First-principles data

With transition-state theory on rev-vdW-DF2//r2SCAN+rVV10, we obtain for the reaction MoO2Br2 → MoO2Br* + Br* on amorphous TiO2 with 4.1 OH/nm² (cell footprint 1.46 nm², gas pressure set to 10 Pa) (remark: this method missed its lab check on sticking probabilities; one patch of a glass that a learned potential made; the product can fall back, so it assumes a further step that takes 1 s; the saddle may be that of another motion; with estimated vibrations) a log10 of the net rate per site in s⁻¹ at 150 °C, ignoring competing reactions of -4.5, a log10 of the net rate per site in s⁻¹ at 250 °C, ignoring competing reactions of -6.4, a log10 of the net rate per site in s⁻¹ at 350 °C, ignoring competing reactions of -7.7 and a log10 of the net rate per site in s⁻¹ at 450 °C, ignoring competing reactions of -8.6.